Calculated properties

4H-SiC, O_i defect, 4H polytype, charge -1, spin 1/2, about Cs symmetry; HSE06 (remark: this charge is never the stable one; probably depends on the cell's size); spin population summed over all C atoms 0.30 electrons; spin population summed over all O atoms 0.01 electrons; spin population summed over all Si atoms 0.69 electrons